First-principles data

Calculations on the etch step (*Ge)(*GeH)2Ge• + CH3F(g) → (*Ge)(*GeH)2GeF + CH3(g) (the dangling bond taking F from CH3F) on Ge(110), with one H on each top Ge atom (1.36 nm² cell) with r2SCAN+rVV10 yield a Ge-F distance at the transition state (a bond that the reaction forms) of 2.06 Å, a fluorine–carbon separation in the transition state for the bond that breaks of 1.76 angstrom and a lower bound for the imaginary wavenumber at the transition state of 662 cm^-1.